First-principles data

| compound | symmetry | system | theory | remark | result |
|---|---|---|---|---|---|
| α-cristobalite SiO$_{2}$(101) with a single-silanol surface concentration of 4.9 × 10¹⁴ cm⁻² | - | reaction O-SiH(NMe2)2* + Me2NNH2 → O-SiH(NMe2)(NHNMe2)* + HNMe2 (co-reactant's ligand exchange; following O-H* + SiH(NMe2)3 → O-SiH(NMe2)2* + HNMe2; the grafted Si is bonded to one O of the surface), lateral cell size 1.63 nm² | r²SCAN+rVV10 | - | final length of the Si-N bond formed in the reaction 1.74 angstrom; final length of the H-O bond formed in the reaction 1.00 angstrom |
| fluorinated α-Al$_{2}$O$_{3}$(0001) (5.1 nm⁻² terminal F, 5.1 nm⁻² bridging F) | - | etch step *AlF2 + HCl(g) → *AlF2-Cl + H (on 1 O) (HCl splitting its H-Cl bond), 1.37 nm² slab model | r²SCAN+rVV10 | - | Al-Cl distance at the transition state (a bond that the reaction forms) 2.33 Å; scissile Cl–H bond length in the transition structure 1.46 angstrom; lower bound on the magnitude of the TS imaginary frequency 589 cm-1 |
| single Zr adatom at a square-microfacet (A-type) step on the Ru(0001) surface | - | - | transition-state theory on RPBE with PBEsol's prefactor | the same calculation in r2SCAN+rVV10 missed its lab check on barriers | rate constant k(25 °C) per path for hops along the step's lower edge 2600 s⁻¹; rate constant k(100 °C) per path for hops along the step's lower edge 170000 s⁻¹; rate constant k(250 °C) per path for hops along the step's lower edge 2e+07 s⁻¹; rate constant k(400 °C) per path for hops along the step's lower edge 2.8e+08 s⁻¹ |
| monoclinic HfO2 | P21/c | Y on Hf's site next to interstitial Cu, in its lowest form at each charge | HSE06 | the supercell may bias an open shell's anisotropy; not checked against measurements | lowest principal value of the defect elastic dipole, q = +1, Fermi energy at the valence-band maximum (expansion positive) 10.3 eV; middle of the three eigenvalues of the elastic dipole P, charge state q = +1, Fermi level pinned at the VBM, P > 0 for expansion 16.1 eV; largest principal value of the elastic dipole tensor in charge state +1 with the Fermi level at the VBM (positive for lattice expansion) 24.0 eV |
| adsorbate-free monoclinic ZrO$_{2}$($\bar{1}$11) | - | band of the antisymmetric C-H stretch of CH3 bonded to N (the lower in wavenumber of 2 such; one mode per cell) at the reacting site after the step SiMe3(NMe2) → SiMe3* + NMe2*, A$_{cell}$ = 1.3 nm² | PBEsol | such values missed their lab check in r2SCAN+rVV10; the product may have lower forms | wave number (harmonic) 2931 cm-1 |
| zirconium at a Σ = 7 (111) twist boundary in an fcc copper bicrystal | - | 1.16 nm² per solute atom | r²SCAN | not checked against measurements | surface segregation energy from a substitutional site in bulk Cu, solute at its most stable site on either fracture surface (negative if bound) -0.38 eV |
| Ge(100)-(2×1) with mixed SH/H termination, one SH and one H on every dimer, all SH on a common side of the row | - | etch step (*Ge)2(*GeH)Ge(SH) + HF(g) + HF(g) → (*Ge)(*GeH)GeF(SH) + *GeH + HF(g) (HF breaking the Ge-Ge back bond, with a second HF as the proton's relay), the site Ge atom begins bonded to S at 2.26 Å and to Ge at 2.45, 2.46, 2.50 Å, 1.28 nm² lateral cell | r²SCAN+rVV10 | - | zero-point vibrational energy correction to the barrier from the adsorbed state -0.16 eV; ZPE correction to the transition-state energy (vs. separated reactants) -0.04 eV; zero-point correction to the co-adsorption energy of both molecules before reaction 0.13 eV; ZPE correction to the reaction energy (separated reactants → separated products) 0.00 eV |
| surface reaction CHOH_ads → CH_ads + OH_ads over Rh(100) | - | - | r²SCAN+rVV10//rev-vdW-DF2 | not checked against measurements | surface reaction energy ΔE, each adsorbate in its own cell -1.12 eV |
| HCOOH* → HCO* + OH* on CH$_{2}$CHCH$_{2}$-precovered Mo(321) (2.7 CH$_{2}$CHCH$_{2}$/nm²) | - | lateral cell area: 1.11 nm² | r²SCAN+rVV10//rev-vdW-DF2 | not checked against measurements | surface reaction energy ΔE, each adsorbate in its own cell -1.59 eV |